Calculated properties

Calculations on rhombohedral Cd₃S₃Se₂Zn₂ (R3m) (-4.5% uniaxial strain along [1-100], other dimensions held) with mBJ yield a direction-averaged hole mass m_h (harmonic mean) of 0.494 mₑ.
Calculations on demicheleite-(Cl) (bismuth sulfide chloride) with PBEsol+D3(BJ) yield a direction-averaged hole mass m_h (harmonic mean) of 0.678 mₑ.
With DFT (PBE), we obtain for tetragonal ScYAl₂N₄ (scandium yttrium aluminum nitride) (P4̄2m) a direction-averaged hole mass m_h (harmonic mean) of 2.506 mₑ.
With TPSS, we obtain for ScInAl2N4 (Aem2) a direction-averaged hole mass m_h (harmonic mean) of 1.218 mₑ.
With DFT (PBEsol), we obtain for tetragonal GeHfO₈Si₂ (I4̄m2) a direction-averaged hole mass m_h (harmonic mean) of 1.984 mₑ.
Calculations on Mo4SSe7 (Cm) (+1.6% uniaxial strain along [010], other dimensions held) with PBE+D3(BJ) yield a direction-averaged hole mass m_h (harmonic mean) of 0.865 mₑ, an E_strained − E_unstrained of 2.645 meV per atom and a σ_uniaxial (tensile > 0) of 2.852 GPa.
With DFT (PBEsol), we obtain for monoclinic GeO₈Si₃ (C2) (+2% biaxial strain in the (001) plane, other dimensions held) a direction-averaged hole mass m_h (harmonic mean) of 2.345 mₑ, an E_strained − E_unstrained of 1.376 meV per atom and a ⟨σ_∥⟩ (tension positive) of 0.992 GPa.
With DFT-LDA, we obtain for Ga2PBr (P-6m2) a direction-averaged hole mass m_h (harmonic mean) of 0.802 mₑ.
Calculations on AuSbSSe (R3m) (at 4 GPa) with PBE+D3 (remark: doubtful: the gap is so narrow that the bands may be inverted) yield a direction-averaged hole mass m_h (harmonic mean) of 0.492 mₑ.
With DFT (PBE), we obtain for ZnGa2Te4 (I-4) (on the lattice of CdGa2Te4) a direction-averaged hole mass m_h (harmonic mean) of 0.246 mₑ.
Calculations on monoclinic aluminium tantalate (C2/m) with DFT (PBE) (remark: doubtful) yield a direction-averaged hole mass m_h (harmonic mean) of 2.848 mₑ.
With r2SCAN meta-GGA, we obtain for Si6GeC5 (P31m) (-3% uniaxial strain along [11-20]) a direction-averaged hole mass m_h (harmonic mean) of 0.527 mₑ and a σ_uniaxial (tensile > 0) of -12.54 GPa.
Calculations on tetragonal HfO₈SiZr₂ (I4̄) (at 20 GPa) with DFT (PBE) yield a direction-averaged hole mass m_h (harmonic mean) of 1.944 mₑ.
With LDA+U, we obtain for ZnCr2O4 (I41/amd) a direction-averaged hole mass m_h (harmonic mean) of 2.013 mₑ and a highest spin magnetic moment among all atomic sites of 2.438 μB.
With DFT (PBE), we obtain for orthorhombic GeO₈Si₂Sn (Cmmm) (+1.6% biaxial strain in the (001) plane, other dimensions held) a direction-averaged hole mass m_h (harmonic mean) of 1.443 mₑ, an E_strained − E_unstrained of 6.430 meV per atom and a ⟨σ_∥⟩ (tension positive) of 6.759 GPa.
With DFT (PBEsol), we obtain for trigonal Ba₂SrTi₃O₉ (barium strontium titanium oxide) (P3̄m1) (remark: doubtful) a direction-averaged hole mass m_h (harmonic mean) of 1.140 mₑ.